{"compound": "a-In–Ga–Zn–O with cation ratio In:Ga:Zn = 4:1:1", "system": "O atom (bonded to 1 In, 1 Ga and 1 Zn; to 2 In and 1 Ga without the defect; 2.21 Å from the defect) at an O vacancy holding one H (charge +1; as H on metal; the missing O was bonded to 2 In, 1 Ga and 1 Zn; nearest metals Ga at 1.6 Å, Zn at 2.1 Å, In at 2.4 Å, In at 2.5 Å and Ga at 3.2 Å)", "method": "LAK on r2SCAN geometries", "remark": "such values missed their lab check; a learned potential made the glass", "quadrupole coupling C_Q of ¹⁷O [MHz]": -4.54}
{"compound": "bare In0.5Ga0.5As(110)", "system": "N atom (in F2N; bonded to 2 F, and to As of the surface) of reacted NF3 (split into F2N (on As) and F (on Ga and In)), coverage 0.69 per nm²", "method": "HSE06 ΔSCF on r2SCAN+rVV10 geometries", "remark": "not checked against measurements; the alloy is an ordered stand-in; other products may be lower; less sure, as electrons probably drifted into a level that the hole pulls down", "core-level N 1s binding-energy shift (relative to N bonded to 3 F in gaseous NF3) [eV]": -7.59}
{"compound": "B_Ti substitutional defect in amorphous Ti47N33O20", "system": "site average", "method": "DFT (r2SCAN)", "remark": "not checked against measurements; a learned potential made the glass; only 2 sites gave a value; sites were chosen for an easy hop of the host's atom", "barrier to hop into a neighbouring Ti vacancy [eV]": 0.61}
{"compound": "pristine TiN(100)", "system": "Si atom (bonded to 3 H, and to 2 Ti of the surface) of intact adsorbed SiH3, areal coverage of 0.86 per square nanometer", "method": "RPBE ΔSCF on r2SCAN+rVV10 geometries", "remark": "not checked against measurements", "core-level Si 2p3/2 binding-energy shift (relative to Si bonded to 4 H in gaseous SiH4, after adding the adsorbate-free surface's work function) [eV]": -4.66}
{"compound": "Sn at the Cu(111)/Mo(110) coincidence interface", "system": "solute on the most compressed Cu site, 1 solute per 1.11 nm², 10:8 surface-cell match, 5.3° rotation, Mo strained 0.3% and -1.7%", "method": "DFT (r2SCAN)", "remark": "not checked against measurements; an idealized interface, with no sites tried inside the Mo", "segregation energy from a substitutional site in bulk Cu (negative if bound) [eV]": 0.02}
{"compound": "HCl adsorbed on Ni-terminated δ-Ni2Si(100) (axes b < a < c) precovered with 9.6 SiCl per nm²", "system": "cell cross-section 1.05 nm^2", "method": "RPBE//rev-vdW-DF2", "remark": "the same calculation in rev-vdW-DF2 missed its lab check on clean surfaces; an adsorbed state may be short-lived; it binds differently on the clean surface", "change in adsorption energy from the clean surface (positive if weaker) [eV]": 0.19}
{"compound": "N on O's site in amorphous Ga-Zn oxide (Ga:Zn = 1:5)", "system": "at an O site originally bonded to Zn at 1.93 Å, Zn at 1.95 Å, Zn at 1.95 Å, Zn at 2.02 Å", "method": "HSE06 (relaxed in HSE06)", "remark": "a learned potential made the glass; not checked against measurements, and a related check on crystals missed; one site in one model", "reaction energy of filling the O vacancy (negative if favourable) (from ½N2, charge +2 when empty and -1 when filled, Fermi level at the conduction band minimum) [eV]": -1.98}
{"compound": "the transition state of the gas-phase silylation Ir(hfac)(CO)2 + SiH4 → Ir(SiH3)(CO)2 + Hhfac", "system": "singlet path, step 2 of 2; Hhfac: hexafluoroacetylacetone (enol), hfac: hexafluoroacetylacetonate", "method": "ωB97X-D3(BJ)", "magnitude of the imaginary frequency [cm-1]": 79, "Ir-H distance (additional bond between the two reactants) [Å]": 1.59, "Ir-H Mayer bond order (additional bond between the two reactants)": 0.81, "total Hirshfeld charge on the first reactant's atoms [e]": 0.02}